Simulation summary

| Compound | Space group | System | Theory | Remark | Result |
|---|---|---|---|---|---|
| tetragonal thorium nitride bromide | P4/nmm | -1% biaxial strain in the (001) plane | DFT-LDA | doubtful: it relaxed to a cell whose proportions differ from the given one's by over 8% | energy relative to the unstrained structure 2.138 meV/atom; average in-plane normal stress (+ tensile, − compressive) -1.700 GPa |
| NiAs-type AuSn | - | -2.4% biaxial strain in the (0001) plane | r²SCAN | doubtful | energy relative to the unstrained structure 13.71 meV/atom |
| chalcopyrite zinc germanium arsenide | - | -3% uniaxial strain along [100], other dimensions held | SevenNet-0 (machine-learned potential) | - | energy relative to the unstrained structure 4.962 meV/atom; uniaxial stress (+ tensile, − compressive) -2.264 GPa |
| rhombohedral ordered Sc$_{0.5}$Al$_{0.5}$N | R$\bar{3}$m | +4.5% shear strain between [1-100] and [11-20] | MACE-MPA-0 (machine-learned potential) | - | energy relative to the unstrained structure 9.825 meV/atom; shear stress 6.983 GPa |
| PtS | P42/m | -1.5% biaxial strain in the (001) plane | GFN1-xTB (tight binding) | - | energy relative to the unstrained structure 3.573 meV/atom; average in-plane normal stress (+ tensile, − compressive) -2.148 GPa |
| rhombohedral Ga$_{5}$PAs$_{3}$Sb | R3m | +0.75% uniaxial strain along [11-20] | GGA-PBEsol | - | energy relative to the unstrained structure 0.242 meV/atom; uniaxial stress (+ tensile, − compressive) 0.622 GPa |
| cubic indium(III) nitride | F$\bar{4}$3m | -3% biaxial strain in the (110) plane | SevenNet-l3i5 (machine-learned potential) | - | energy relative to the unstrained structure 19.39 meV/atom; average in-plane normal stress (+ tensile, − compressive) -6.378 GPa |
| aluminum antimonide | - | +1.5% biaxial strain in the (110) plane, other dimensions held | AM05 | - | energy relative to the unstrained structure 5.040 meV/atom; average in-plane normal stress (+ tensile, − compressive) 1.773 GPa |
| tetragonal Nb$_{2}$FePtSn$_{2}$ | I$\bar{4}$2d | +3% biaxial strain in the (100) plane, other dimensions held | GGA-PBEsol | - | energy relative to the unstrained structure 38.07 meV/atom; average in-plane normal stress (+ tensile, − compressive) 10.20 GPa |
| rhombohedral HgBe$_{3}$S$_{3}$Se | R3m | -2% uniaxial strain along [11-20] | GGA-PBEsol | - | energy relative to the unstrained structure 2.295 meV/atom; uniaxial stress (+ tensile, − compressive) -2.166 GPa |
| orthorhombic MgCu$_{2}$SiSe$_{4}$ | Pmn2$_{1}$ | +2.4% uniaxial strain along [010] | r²SCAN | - | energy relative to the unstrained structure 2.641 meV/atom; uniaxial stress (+ tensile, − compressive) 1.612 GPa |
| post-perovskite magnesium metagermanate | - | +2% biaxial strain in the (010) plane | rMS-RPBEl | - | energy relative to the unstrained structure 7.350 meV/atom; average in-plane normal stress (+ tensile, − compressive) 7.290 GPa |
| MgZnTe2 | P-4m2 | +2.4% uniaxial strain along [001], other dimensions held | TM | - | energy relative to the unstrained structure 3.349 meV/atom; uniaxial stress (+ tensile, − compressive) 1.558 GPa |
| Si2CGe | I-42d | -2.25% biaxial strain in the (001) plane, other dimensions held | GFN1-xTB (tight binding) | - | energy relative to the unstrained structure 15.21 meV/atom; average in-plane normal stress (+ tensile, − compressive) -7.056 GPa |
| orthorhombic HgP$_{2}$ | Pna2$_{1}$ | +1.5% uniaxial strain along [001] | r²SCAN+D4+SOC | - | energy relative to the unstrained structure 1.116 meV/atom; uniaxial stress (+ tensile, − compressive) 1.074 GPa |
| tetragonal ordered MgS$_{0.5}$Se$_{0.5}$ | P$\bar{4}$m2 | +1% biaxial strain in the (100) plane | PET-MAD-S 1.6 (machine-learned potential) | - | energy relative to the unstrained structure 1.360 meV/atom; average in-plane normal stress (+ tensile, − compressive) 0.896 GPa |
| tetragonal Zn$_{3}$S$_{2}$Te | I$\bar{4}$m2 | -1% uniaxial strain along [001] | GGA-PBEsol | - | energy relative to the unstrained structure 0.359 meV/atom; uniaxial stress (+ tensile, − compressive) -0.479 GPa |
| monoclinic Cu$_{2}$B$_{2}$S$_{3}$Se | C2 | +1% biaxial strain in the (001) plane | GGA-PBEsol | - | energy relative to the unstrained structure 1.858 meV/atom; average in-plane normal stress (+ tensile, − compressive) 2.047 GPa |
| rhombohedral Ga$_{4}$AlP$_{2}$As$_{3}$ | R3m | +3% biaxial strain in the (0001) plane | SevenNet-l3i5 (machine-learned potential) | - | energy relative to the unstrained structure 17.29 meV/atom; average in-plane normal stress (+ tensile, − compressive) 3.953 GPa |
| cubic boron arsenide | - | +2% uniaxial strain along [001] | PET-OMAD-S+D3(BJ) (machine-learned potential) | - | energy relative to the unstrained structure 3.609 meV/atom; uniaxial stress (+ tensile, − compressive) 4.349 GPa |
| α′-gallium sesquisulfide | Cc | -1.2% biaxial strain in the (001) plane | SevenNet-0 (machine-learned potential) | - | energy relative to the unstrained structure 1.128 meV/atom; average in-plane normal stress (+ tensile, − compressive) -0.697 GPa |
| orthorhombic Cu$_{2}$HgZrSe$_{2}$Te$_{2}$ | Fmm2 | -1% biaxial strain in the (100) plane | r²SCAN | - | energy relative to the unstrained structure 1.364 meV/atom; average in-plane normal stress (+ tensile, − compressive) -0.798 GPa |
| CaF2 | Fm-3m | -0.75% uniaxial strain along [111] | r²SCAN | - | energy relative to the unstrained structure 0.311 meV/atom; uniaxial stress (+ tensile, − compressive) -0.740 GPa |
| trigonal LiRhS$_{2}$ | P$\bar{3}$m1 | +3% shear strain between [0001] and [1-100] | PET-MAD-S 1.6+D3(BJ) (machine-learned potential) | - | energy relative to the unstrained structure 1.505 meV/atom; shear stress 1.045 GPa |
| SnPtS3Se | Cm | +3% uniaxial strain along [001] | MACE-MPA-0+D3(BJ) (machine-learned potential) | - | energy relative to the unstrained structure 6.755 meV/atom; uniaxial stress (+ tensile, − compressive) 3.415 GPa |
| pyrite-type GeN$_{2}$ | Pa$\bar{3}$ | +0.5% biaxial strain in the (001) plane | r²SCAN+D3(BJ) | - | energy relative to the unstrained structure 0.834 meV/atom; average in-plane normal stress (+ tensile, − compressive) 3.120 GPa |
| GeSi3 | P-4m2 | +2.4% uniaxial strain along [100], other dimensions held | DFT-LDA | - | energy relative to the unstrained structure 6.222 meV/atom; uniaxial stress (+ tensile, − compressive) 4.054 GPa |
| CdSiN2 | I-42d | -2.4% biaxial strain in the (001) plane | GGA-PBEsol | - | energy relative to the unstrained structure 9.685 meV/atom; average in-plane normal stress (+ tensile, − compressive) -5.582 GPa |
| cubic ordered Ga$_{0.25}$Al$_{0.75}$As | P$\bar{4}$3m | +3% biaxial strain in the (001) plane, other dimensions held | r²SCAN | - | energy relative to the unstrained structure 20.32 meV/atom; average in-plane normal stress (+ tensile, − compressive) 4.506 GPa |
| cubic mercuric telluride | F$\bar{4}$3m | +0.5% biaxial strain in the (110) plane | Stillinger-Weber (force field) | - | energy relative to the unstrained structure 0.333 meV/atom; average in-plane normal stress (+ tensile, − compressive) 0.316 GPa |
| cubic RbGaH$_{4}$ | F$\bar{4}$3m | +1% biaxial strain in the (111) plane | r²SCAN | - | energy relative to the unstrained structure 0.204 meV/atom; average in-plane normal stress (+ tensile, − compressive) 0.179 GPa |
| half-Heusler niobium iron antimonide | - | -2% biaxial strain in the (001) plane | r²SCAN | - | energy relative to the unstrained structure 17.89 meV/atom; average in-plane normal stress (+ tensile, − compressive) -8.327 GPa |